CuInSiTe₄ (I4̄, #82), (0 0 1) facet, top layer a half layer of Te, then CuIn, from the bulk band edges; HSE06; EA 3.22 eV
vlodavetsite (Ca₂Al(SO₄)₂ClF₂·4H₂O), (0 0 1) facet, top layer 4 O, then Ca, from the bulk band edges; HSE06; EA 0.57 eV
Zn2SiO4-III (Pnma), (100) surface, ending in Zn2O2 over O, from the bulk band edges; HSE06; EA 3.23 eV
Ba₄Ti₃O₁₀ (I4/mmm, #139), (1 0 0) facet, top layer Ba₄Ti₃O₁₀, then Ba₄Ti₃O₁₀, from the bulk band edges; r²SCAN; EA 2.48 eV
Ba₅TeSe₄ (Immm, #71), (0 1 0) facet, top layer Ba₅TeSe₄, then Ba₅TeSe₄, from the bulk band edges; HSE06; EA 2.21 eV
Sr₆Rh₅O₁₅ (R32, #155), (101̄1) facet, top layer 2 O, then Sr, from the bulk band edges; r²SCAN; EA 4.14 eV
Ba2MgB6O12 (R-3), (01-15) surface, ending in 2 O over O, from the bulk band edges; HSE06; EA 0.49 eV
LT-zirconium molybdate, (1 1 0) facet, top layer O, then O, O and Mo, from the bulk band edges; r²SCAN; EA 5.70 eV
MgHg₂Te₃ (Cc, #9), (3 3 1̄) facet, top layer MgHg₂Te₃, then MgHg₂Te₃, from the bulk band edges; HSE06; EA 4.56 eV
Sr₃P₄ (Fdd2, #43), (1 0 0) facet, top layer P, then P and 3 Sr, from the bulk band edges; r2SCAN+rVV10; EA 2.61 eV
AgCu₂PS₄ (Pmn2₁, #31), (1 1 0) facet, top layer AgS, then CuS, from the bulk band edges; HSE06; EA 3.23 eV
BaTm₂S₄ (Pnma, #62), (1 0 0) facet, top layer Ba, then S, from the bulk band edges; HSE06 (remark: 4f levels left out); EA 2.21 eV
AgIrF₆ (R3̄, #148), (112̄0) facet, top layer F, then F, from the bulk band edges; HSE06; EA 7.26 eV
Rb₂MoS₄ (rubidium tetrathiomolybdate) (Pnma, #62), (1 0 1) facet, top layer 2 S, then Rb, from the bulk band edges; r2SCAN+rVV10; EA 3.89 eV
BaSrCa₂S₄ (Imma, #74), (0 0 1) facet, top layer BaCaS₂, then S, from the bulk band edges; r2SCAN+rVV10; EA 2.03 eV
Ag₂MgF₈ (P2₁/c, #14), (0 1 0) facet, top layer F, then a half layer of F, AgF, a half layer of F and Mg, from the bulk band edges; HSE06; EA 7.49 eV